DFT results

We ran DFT (r2SCAN) on CaCrOTe2 [C2/m] and found that its EFG tensor eigenvalue Vzz for Ca is -3.25 ×10²¹ V/m², its EFG asymmetry parameter η at the Ca site is 0.97, its magnitude of the Ca quadrupole coupling constant is 3.20 MHz, its highest-frequency Ca NQR line is 0.617 MHz, its EFG tensor eigenvalue Vzz for O is 3.15 ×10²¹ V/m² and its EFG asymmetry parameter η at the O site is 0.04.